| crystal | symmetry | case | functional | remark | result |
|---|---|---|---|---|---|
| hydrogenated amorphous silicon carbide (a-SiC:H, 42 at.% H, Si$_{40}$C$_{44}$H$_{60}$ cell) | - | reaction Si-H + HBr → Si-Br + H2 of one molecule with one Si-H bond, attack at Si bearing 1 H and 3 C, leaving H attached to 1 Si, at one 1.5 Å bond selected for a low-energy TS | r²SCAN+rVV10 | this method missed its lab check on reaction energies; the glass is a bond-switching model | reaction energy (relative to the gas-phase molecule and pristine glass, by-product in the gas phase, negative if exothermic) -0.61 eV |
| α-cristobalite SiO$_{2}$(101) slab bearing 4.9 single silanols (≡Si-OH) per square nanometer of surface | - | band of the bend of OH bonded to Si (mixed with the symmetric Si-O stretch of OH bonded to Si; the 6th highest in wavenumber of 6 such; one mode per cell) at the reacting site before the step Si-O-H* + HfCl4 → Si-O-HfCl3* + HCl (earlier: SiCl4 binds at O-H and loses Cl as HCl, then H2O replaces the grafted group's Cl with OH, releasing HCl (three times)), 1.6 nm² per periodic cell | r²SCAN+rVV10 | not checked against measurements | out-of-plane IR intensity per cell 58 km/mol |
| gaseous CuCp(OH) | - | name: (cyclopentadienyl)(hydroxo)copper | G0W0@ωB97X-D3(BJ)//ωB97X-D3(BJ) | not checked against measurements | binding energy of occupied level 19 counted down from the HOMO, degenerate levels counted once 14.2 eV; binding energy of occupied level 20 counted down from the HOMO, degenerate levels counted once 15.4 eV; binding energy of occupied level 21 counted down from the HOMO, degenerate levels counted once 17.9 eV; binding energy of occupied level 22 counted down from the HOMO, degenerate levels counted once 18.4 eV; binding energy of occupied level 23 counted down from the HOMO, degenerate levels counted once 22.9 eV; binding energy of occupied level 24 counted down from the HOMO, degenerate levels counted once 27.5 eV |
| 4H-SiC | - | titanium substituting for silicon adjacent to scandium substituting for silicon ($\mathrm{Ti_{Si}}$–$\mathrm{Sc_{Si}}$), 4H polytype, charge 0, spin 1/2, on the quasi-cubic site of Si and the quasi-cubic site of Si, about C1 symmetry, nucleus: Sc with 4 C at 2.08 to 2.17 Å, part of the defect, 2.17 Å from the atom with the most spin | PBEsol on HSE06 geometries | transition-metal guests' couplings missed their lab check | ⁴⁵Sc isotropic hfc constant 0.08 MHz; anisotropic hyperfine constant b of ⁴⁵Sc (A∥ = a + 2b) 21.7 MHz |
| zinc-blende CdS | F$\bar{4}$3m, #216 | vanadium substituting for cadmium, each chemical potential set to the energy per atom of the pure element | rev-vdW-DF2 with HSE06 band edges | not checked against measurements | formation energy with the Fermi level at midgap -0.17 eV; ground-state defect charge for E$_{F}$ − E$_{V}$ = E$_{g}$/2 1 e |
| reaction Mo((CH3)3CN)2Cl2* → Mo(CH3C(CH2)(CH3)N)((CH3)3CN)Cl2* + H* on Mo(110) precovered with 9.1 CO per nm² | - | slab cell with a surface area of 1.75 nm² | rev-vdW-DF2 | this method missed its lab check on clean surfaces' barriers; the surface itself rearranges; the layer rearranges into a higher form than its reference, and a lower one may exist; any barrier to entering the layer is left out | transition-state level on the energy profile, with the gas-phase reactant as zero -1.63 eV |
| ruthenium interstitial in amorphous AlN | - | ground-state site in each structural model, averaged over models | PBEsol on r²SCAN geometries | not checked against measurements; a learned potential made the glass; charge or spin leaves the guest in some cells; inside a band | charge-state transition level (2+/3+) referenced to the VBM -0.03 eV |
| MoSSe/MoSSe bilayer whose lower layer has its S side up and upper layer its S side down (Se-Mo-S then S-Mo-Se from the bottom), sliding from AbA BcB to AbA CaC | - | ε$_{xx}$ = ε$_{yy}$ = -2%, atomic planes listed from the bottom, A/B/C for anions and a/b/c for cations | DFT-LDA | not checked against measurements; the LDA lacks long-range dispersion | interlayer BE 13.05 meV Å⁻² |
| isolated Au adatom on Cu(100) under 3% biaxial tensile strain | - | - | transition-state theory on RPBE with r²SCAN+rVV10's prefactor | not checked against measurements | rate constant k$_{hop}$(25 °C) per path, easiest direction 5300 s⁻¹; rate constant k$_{hop}$(100 °C) per path, easiest direction 280000 s⁻¹; rate constant k$_{hop}$(250 °C) per path, easiest direction 2.7e+07 s⁻¹; rate constant k$_{hop}$(400 °C) per path, easiest direction 3.3e+08 s⁻¹ |
| non-crystalline In–Ga–Zn oxide with [In]:[Ga]:[Zn] = 1:4:1 | - | H atom (of a hydroxyl; nearest O at 0.967 and 2.57 Å; its O has Ga at 1.93 Å (which has 5 O), In at 2.30 Å (6 O)) at interstitial H (charge +1; as a hydroxyl; nearest metals Ga at 2.4 Å, In at 2.8 Å, Ga at 2.8 Å, Ga at 3.0 Å and In at 3.1 Å) | LAK on r²SCAN geometries | such values missed their lab check, which had only other elements; a learned potential made the glass | ²H C_Q 0.300 MHz; η$_{Q}$ 0.07 |
| a-InZnO (In:Zn = 1:5) | - | Zn atom (with a share of the trapped electrons; neighbours O at 1.85 and 2.10 Å; nearest metal Zn at 2.42 Å; 3.02 Å from the defect) at interstitial H (charge -1; as a hydroxyl; nearest metals Zn at 2.4 Å, Zn at 2.4 Å, In at 2.6 Å, Zn at 2.7 Å and In at 2.9 Å) | r²SCAN ΔSCF | not checked against measurements; a learned potential made the glass; it may ionize in a larger cell; metals trap two of the electrons, and in HSE06 such forms are almost never as stable as charge +1; without the cell's charged background, about 0.2 eV higher per unit of positive charge | Zn 2p core-level binding energy shift relative to the Zn average in the defect-free film 0.14 eV |
| Sb2Te3 | - | recoiling Te atom, tetradymite structure, bonded to 3 Sb, 140-atom cell at 0 K, at r2SCAN+rVV10's lattice, kicked about 3° off [10-10], 64° from pointing at a bonded neighbour, on a line that passes 1.8 Å from the Sb atom 4.9 Å ahead, one trajectory after a recoil of 8.29 eV | r²SCAN molecular dynamics | - | primary knock-on atom (PKA) kinetic energy E$_{k}$ at a simulation time of 8.04 fs 8.16 eV; primary knock-on atom (PKA) kinetic energy E$_{k}$ at a simulation time of 11.25 fs 8.05 eV; primary knock-on atom (PKA) kinetic energy E$_{k}$ at a simulation time of 17.72 fs 7.74 eV; primary knock-on atom (PKA) kinetic energy E$_{k}$ at a simulation time of 24.34 fs 7.37 eV; primary knock-on atom (PKA) kinetic energy E$_{k}$ at a simulation time of 34.59 fs 6.74 eV; primary knock-on atom (PKA) kinetic energy E$_{k}$ at a simulation time of 52.88 fs 5.45 eV |